Task: estimate the r2SCAN meta-GGA result for Zr₄GaN₂S (P6̄m2).
Answer: V/N 16 Å³/atom